Simulation summary

When orthorhombic HfO₂ (space group Pbca, antipolar) (pinned to the (101) surface mesh of the polar phase at +1% biaxial strain, own lowest-energy film orientation) is calculated with r2SCAN+rVV10, the mean Bader charge on Hf atoms is 2.73 e and the mean Bader charge on O atoms is -1.37 e.